Simulation summary

[r²SCAN+rVV10] tetragonal (P42/nmc) HfO2 with Lu on 12.5% of the cation sites and Nb on 12.5% of the cation sites, stress-free, one quasi-random Hf24Lu4Nb4O64 cell (remark: this method missed its lab check): relative energy (polar Pca2_1 phase = 0) = 26.7 meV per formula unit
[HSE06 on r²SCAN+rVV10 geometries] rock salt Al0.83Sc0.17N with compensating vacancies on 2.08% of the cation sites and compensating vacancies on 2.08% of the N sites, fully relaxed, single Al39Sc8N47 SQS (remark: this method missed its lab check): calculated electronic band gap (counting any defect levels) = 2.5 eV
[CCSD(T)//ωB97X-D3(BJ) (ωB97X-V for some structures)] reaction of MoOCl4 with SiH2Cl2 to form MoO(SiHCl2)Cl3 and HCl in the gas phase (remark: not checked against measurements; its basis overbinds saddles with such heavy atoms, so the barrier is probably too low): ΔH‡(298 K) relative to separated reactants on the singlet surface = 126.3 kJ mol⁻¹
[LAK on r²SCAN geometries] amorphous In-Ga-Zn-O (In:Ga:Zn = 3:1:1), O atom (bonded to 2 In, 1 Ga and 1 Zn; 3.31 Å from the defect) at interstitial H (charge -1; as a hydroxyl; nearest metals Zn at 2.3 Å, Zn at 2.5 Å, In at 2.5 Å, In at 2.8 Å and Ga at 3.0 Å) (remark: such values missed their lab check; a learned potential made the glass; metals trap two of the electrons, and in HSE06 such forms are almost never as stable as charge +1; includes a lasting rearrangement of the glass): ¹⁷O QCC (C_Q) = 2.36 MHz
[r²SCAN (VASP)] Si (P6_3/mmc, hexagonal), substitutional antimony atom occupying the silicon site at the (0001) stacking fault of type I3 (T2), defect charge of +1 (remark: not checked against measurements): ΔE_seg (site adjacent to the fault plane, nearest position, negative = segregation favored) = -0.007 eV
[DFT-r2SCAN] Al (Fm-3m, cubic) (remark: not checked against measurements): bulk Sharvin conductance per unit area in the [1-10] direction at room temperature = 1.37 ×10¹⁵ S/m²
[r²SCAN+rVV10] adsorbed tungsten cluster of 6 atoms on clean GaN(10-10), most stable configuration found, no reaction with the surface (remark: this method missed its lab check; a larger cell may hold a lower, longer shape; the flat form isn't level): energy gain per atom on clustering of isolated adatoms (positive if clustering is favourable) = 1.64 eV, energy per atom above the bulk-metal reference = 2.51 eV, binding energy per atom relative to free atoms (positive = bound) = 5.84 eV, E_frag (3 + 3 atoms, fragments adsorbed) = 3.81 eV
[r²SCAN + Landauer transport] P at the bcc Mo Σ19(116)[1-10] STGB, Mo-site substitution, solute areal density 3.27 nm⁻² (remark: this method missed its lab check on pure metals' clean boundaries; may not be converged): change in specific resistance relative to the clean grain boundary = 0.165 fΩ m², area-specific resistance = 1.02 fΩ m², 1 − T̄ (T̄ = mean electron transmission probability) = 55.7 %, specific Landauer conductance (per unit area) = 0.5486 ×10¹⁵ S/m²
[DFT-r2SCAN] amorphous In-Ga oxide (In:Ga = 3:1), Ga atom (bonded to 5 O; to 4 O without the defect; 1.94 Å from the defect) at an O vacancy (charge +2; the missing O was bonded to 3 In and 1 Ga; nearest metals Ga at 1.9 Å, In at 2.3 Å, In at 2.5 Å, In at 2.5 Å and In at 3.4 Å) (remark: such values missed their lab check; a learned potential made the glass; includes a lasting rearrangement of the glass): ⁷¹Ga quadrupolar coupling constant C_Q = 21.8 MHz, η_Q = 0.27
[detailed balance with unit sticking on r²SCAN+rVV10//rev-vdW-DF2] NH3/Ru(0001) adsorption system (remark: the same calculation in rev-vdW-DF2 missed its lab check on binding energies): common logarithm of the desorption rate coefficient k_des in s⁻¹ at 200 °C = 2.4, common logarithm of the desorption rate coefficient k_des in s⁻¹ at 300 °C = 4.6, common logarithm of the desorption rate coefficient k_des in s⁻¹ at 400 °C = 6.1
[HSE06 on r²SCAN geometries] amorphous Ga2O3, Ga atom (bonded to 4 O; to 5 O without the defect; 2.30 Å from the defect) at an O vacancy (charge +2; the missing O was bonded to 3 Ga; nearest metals Ga at 2.1 Å, Ga at 2.1 Å, Ga at 2.3 Å, Ga at 2.7 Å and Ga at 3.1 Å) (remark: such values missed their lab check; a learned potential made the glass): ⁷¹Ga quadrupolar coupling constant C_Q = 16.0 MHz
[DFT-HSE06] quartz (SiO2) (P3_221, trigonal), Si_i defect, total magnetic moment 0 μB for q = +4 and 1 μB for q = +3, metastable configuration at q = +4 (remark: one charge is never the lowest (negative U); an unsure charge correction; one vibration describes it poorly; such barriers missed their lab check, and real ones can be far lower): ΔE_b for hole capture, q = +3 (classical, from potential energy curves along the configuration coordinate) = 0.38 eV, Marcus barrier for valence-band hole capture by the +3 charge state = 0.19 eV
[ωB97M-V/SMD//B3LYP-D4 with no outer waters and a literature proton hydration energy] [Cr(C3H4N2)(H2O)5]3+ = [Cr(C3H4N2)(OH)(H2O)4]2+ + H+ (aqueous), ligand, in any protonation state: imidazole (remark: this method missed its lab check; the method's mean absolute error on like measurements is 4.1 log units): acid dissociation constant (pKa) at 25 °C = -4.4, ΔG° of reaction at 25 °C = -25.1 kJ mol⁻¹
[ωB97M-V//ωB97X-D3(BJ)] gas-phase ion-pair formation e⁻ + AlPhCl → AlPh⁺ + Cl⁻ + e⁻ (remark: not checked against measurements): 0 K thermochemical threshold energy = 7.47 eV
[optB88-vdW//r²SCAN+rVV10] Cu2O(100) with 5.6 bridging OH/nm² (model of native copper oxide), tricarbonyl(1,3-cyclohexadiene)ruthenium adsorbed, surface cell area 1.43 nm² (remark: not checked against measurements): molecular ΔE_ads (negative for binding) = -0.80 eV
[r²SCAN+rVV10] shorted SrRuO3(001)/BaTiO3(001)/SrRuO3(001) MFM stack (tetragonal P4mm ferroelectric, RuO2 electrode termination), 17 cation planes thick, ending in BaO, cubic perovskite SrRuO3 strained to fit the film, abrupt single-domain model, with Ca in place of all the outermost cations at its top interface, polarized away from the top interface, at the interface that the polarization points away from (remark: not checked against measurements): surface density of contacts between the film's Ca and the electrode's Ru = 25.4 per nm², min. contact length (film Ca to electrode Ru) = 3.46 Å, average Ca–Ru contact length (Ca in the film, Ru in the electrode) = 3.46 Å, surface density of contacts between the film's Ca and the electrode's Sr = 6.4 per nm², min. contact length (film Ca to electrode Sr) = 3.94 Å, average Ca–Sr contact length (Ca in the film, Sr in the electrode) = 3.94 Å
[ωB97M-V/C-PCM//B3LYP-D4] aqueous-phase oxidation by peroxyacetic acid of the Si-Si bond in silicon modeled as a SiH2(OH)-SiH2F cluster, 3 extra explicit H2O, [etchant] = 1 M, multistep oxidation pathway (remark: this method missed its lab check; in ωB97M-V/SMD it lies below a neighboring minimum, so is no barrier from that side): ΔG_TS1 referenced to the separate reactants (Si–O bond making and H transfer, T = 25 °C) = 31.3 kJ mol⁻¹
[rev-vdW-DF2] reaction of adsorbed H2O with adsorbed Cl to give adsorbed HCl and adsorbed OH on Al-terminated γ-TiAl(110) (remark: not checked against measurements): reaction energy with each species adsorbed separately = 0.36 eV
[rev-vdW-DF2] vacancy on the Mo sublattice paired with a neighbouring H adatom in free-standing monolayer 2H-MoS2: stable charge state at midgap Fermi level = 0.00 e
[r²SCAN+rVV10//rev-vdW-DF2] an adlayer of atomic Si on Si-terminated hexagonal MoSi2(10-11), 1.07 nm² cell (remark: not checked against measurements): average formation energy per adsorbate with respect to SiH4 and H2 gases, 0.9 adsorbates/nm² = -0.62 eV, average formation energy per adsorbate with respect to SiH4 and H2 gases, 3.7 adsorbates/nm² = -0.45 eV, average formation energy per adsorbate with respect to SiH4 and H2 gases, 5.6 adsorbates/nm² = -0.30 eV, average formation energy per adsorbate with respect to SiH4 and H2 gases, 7.5 adsorbates/nm² = -0.19 eV, average formation energy per adsorbate with respect to SiH4 and H2 gases, 9.4 adsorbates/nm² = -0.18 eV, average formation energy per adsorbate with respect to SiH4 and H2 gases, 11.2 adsorbates/nm² = -0.16 eV
[PBEsol on rescaled r²SCAN geometries] Cu (Fm-3m, cubic), freestanding NW (wire axis ∥ [110], D = 1.99 nm), 69 atoms/cell, 300 K, I ∥ wire axis (remark: not checked against measurements; the k-mesh may miscount a channel): conductance in the ballistic limit = 44.9 G₀, ballistic conductance per unit cross-sectional area = 1.12 ×10¹⁵ S/m², bulk-normalized ballistic conductance per area = 0.950, electrical conductivity normalized to the bulk value for the same constant relaxation time = 0.785
[LAK with a full core hole on r²SCAN geometries] amorphous InGaZnO4 (a-InGaZnO4), O atom (neighbours Zn at 2.06 Å (which has 4 O), In at 2.11 Å (5 O), In at 2.15 Å (5 O), In at 2.24 Å (6 O); 2.32 Å from the defect) at an O vacancy (charge +2; the missing O was bonded to 2 In, 1 Ga and 1 Zn; nearest metals In at 2.3 Å, In at 2.3 Å, Zn at 2.5 Å, Ga at 2.9 Å and Ga at 3.2 Å), 1 eV line broadening, absolute energy scale set by the measured peak of ZnO (remark: such values missed their lab check; a learned potential made the glass): O K-edge absorption onset at a cross section of 0.25 Mb = 531.82 eV, centroid energy of the O K-edge absorption spectrum between 528 and 548 eV = 538.05 eV, O K-edge NEXAFS peak position (1st of 2) = 533.1 eV, O K-edge NEXAFS peak energy (2nd peak out of 2) = 538.2 eV
[r²SCAN + SOC] In1 Zr3 (Pm-3m, cubic), r2SCAN-relaxed structure: average Fermi velocity = 4.23 ×10⁵ m/s
[scalar-relativistic CCSD(T)] an isolated pair of neutral Pt and Bi atoms, lowest electronic state found, classical scattering by the repulsive part of the potential, by centre-of-mass energy (remark: not checked against measurements): elastic momentum-transfer cross section Q_m at 100 eV = 6.16 Å², elastic momentum-transfer cross section Q_m at 300 eV = 4.15 Å²
[RPBE ΔSCF on r²SCAN+rVV10 geometries] clean Ir(111), surface Ir atom (bonded to 9 Ir, and to Cl and Hf of the adsorbate; 0.1 Å above the adsorbate-free surface's top heavy atom) beside intact adsorbed HfCl4, 0.98 nm⁻² coverage (remark: its lab check passed, but had no case like this): E_B(Ir 4f7/2) (E_F = 0, calibrated to one experimental line) = 60.51 eV, Ir 4f7/2 chemical shift referenced to the substrate's own Ir 4f7/2 line = -0.29 eV
[r²SCAN+rVV10] α-PbO2-type TiO2 with 2 Y for Ti and 2 Cl for O in 8 formula units, lowest arrangement found, stress-free, space group P-1 (remark: not checked against measurements; the α-PbO2-type cell is probably only metastable; the α-PbO2-type cell is partly reconstructed; the α-PbO2-type cell's phonons weren't tested): smallest of the lattice parameters a, b and c = 4.985 Å, length of the second-longest cell vector = 5.057 Å, lattice constant along the longest crystallographic axis = 6.095 Å, V/f.u. = 37.55 Å³, greatest distance of any atom from its ideal site = 0.69 Å
[HSE06-D3//r²SCAN+rVV10] HCHO/Ge(100) adsorption system, bare p(2×2) substrate with buckled dimers, not dissociated, surface concentration 0.78E14 cm-2 (remark: the same calculation in r2SCAN+rVV10 missed its lab check): binding energy to the surface (negative if bound) = -1.28 eV
[r²SCAN ΔSCF on r²SCAN+rVV10 geometries] hydroxylated α-Al2O3(0001), with 15.3 bridging OH per nm², Si atom (bonded to 4 F, and to O of the surface) of intact adsorbed SiF4, coverage 0.73 per nm² (remark: its lab check passed, but had no case like this; a bond of the surface opens): Si 2p3/2 binding energy (referenced to the vacuum level of the adsorbate-free surface, calibrated to one measured line) = 108.37 eV
[HSE06 on r²SCAN geometries] Al1 N1 (P6_3mc, hexagonal), ordered alloy formed by replacing 1 out of every 8 Al atoms with Y, wurtzite, charge-neutral Al7YN8 supercell, space group P3m1, uniaxial tension along [0001], other stress components relaxed (remark: not checked against measurements; earlier instabilities weren't tested): ideal tensile strength estimated at the r2SCAN peak strain = 30.2 GPa
[rev-vdW-DF2] clean W(110), ordered monolayer of the alkyne C14H26 (R-C≡CH → RCC* + ½ H2, R = dodecyl), 4.72 molecules per square nanometre, with 1 in the computational cell: number of tail bonds in the gauche conformation = 0 per cell, average number of molecule–surface bonds = 6 per molecule, mean d(C_mol–W_surf) = 2.23 Å
[transition-state theory on PBE0-D3(BJ)] the gas-phase reaction Pb(NEt2)2 → Pb(NHEt)(NEt2) + C2H4 (remark: not checked against measurements): log10 of the high-pressure-limit rate constant in s⁻¹ at 200 °C = -12.5, log10 of the high-pressure-limit rate constant in s⁻¹ at 300 °C = -8.0, log10 of the high-pressure-limit rate constant in s⁻¹ at 400 °C = -4.8
[LAK + Boltzmann transport with a constant relaxation time] HfOsSi (P-62m), r2SCAN structure (remark: the same calculation in r2SCAN missed its lab check on Hall coefficients for a constant mean free path; a component's sign depends on the scattering that is assumed; so anisotropic that a polycrystal's value can lie far from the mean): weak-field ordinary Hall coefficient at 295 K with the magnetic field along the a axis = 0.107 ×10⁻¹⁰ m³/C, R_H (ordinary, B → 0, B ∥ c, T = 295 K, negative if electron-like) = -14.1 ×10⁻¹⁰ m³/C, ordinary Hall effect (OHE) coefficient averaged over orientations at 295 K (weak field, negative for electrons) = -4.64 ×10⁻¹⁰ m³/C